KBa4Mg2Al3Bi (P-6m2)
functional: r2SCAN
density: 3.95 g/cm³
cohesive energy: 2.66 eV/atom
states at Fermi level: 0.262 per eV per atom

V2WO8 (Cm)
functional: r2SCAN
density: 4.81 g/cm³
energy above competing phases: 23 meV/atom
cohesive energy: 6.03 eV/atom

SrMg5Sn3 (Amm2)
functional: r2SCAN
density: 4.09 g/cm³
energy above competing phases: 59 meV/atom
cohesive energy: 2.57 eV/atom
states at Fermi level: 0.14 per eV per atom

Li2Mg2In (R-3m)
functional: r2SCAN
density: 3.01 g/cm³
energy above competing phases: 48 meV/atom
cohesive energy: 1.98 eV/atom
states at Fermi level: 0.23 per eV per atom